α-cristobalite SiO2(101) with 4.9 single silanols per nm², band of the O-H stretch of OH bonded to Si (one mode per cell) at the reacting site before the step O-SiMe3* + HfCl4 → O-HfCl3* + SiMe3Cl (earlier: SiMe3(NMe2) binds at O-H and loses NMe2 as HNMe2), 1.6 nm² cell by rev-vdW-DF2 (remark: such values missed their lab check in r2SCAN+rVV10) → ω_harm 3653 cm^-1